Calculated properties

- Ga₂SeTe₂ in Imm2, (001) biaxial strain, ε = +3%: r²SCAN length of lattice vector a 4.271 Å, unit cell dimension b 12.58 Å, unit-cell edge length c 5.812 Å, density 5.035 g/cm³, mean NN distance 2.487 Å, shortest Te–neighbor distance in the first coordination shell 2.665 Å